r2SCAN meta-GGA run on yttrium chromium carbide (Y2Cr2C3) in C2/m finished: energy of formation = -0.35 eV/atom
r2SCAN meta-GGA run on lanthanum cobalt silicide (LaCo9Si4) in I4/mcm finished: energy of formation = -0.39 eV/atom
r2SCAN meta-GGA run on Ba(SCN)2 in C2/c finished: energy of formation = -0.59 eV/atom
r2SCAN meta-GGA run on tantalum chromium germanide (TaCrGe) in P-62m finished: energy of formation = -0.21 eV/atom